DFT results

Formula & Space group & Functional & Calculated E$_{gap}$ [eV] \\
\hline
Ge3Si & Imm2 & HSEsol & 0.6 \\
monoclinic Bi$_8$S$_5$SeTe$_6$ & Pm & r²SCAN+D3(BJ) & 0.5 \\